Q: What does SCAN give for PtTe (platinum telluride) (space group R-3m) (remark: doubtful: it includes the strain energy of another functional's geometry)?
A: The ΔHf is -0.51 eV per atom.

Q: What does GGA-PBE give for intermetallic Fe₂Co₃Ni₃ (space group Pmmm)?
A: The longest Fe–neighbour distance in the first coordination sphere is 2.511 Å.